Simulation summary

Calculations on Mo1 Se1 Te1 (R3m, no. 160) (-1.5% isotropic strain within the (0001) plane) with TM yield a computed electronic band gap of 0.78 eV.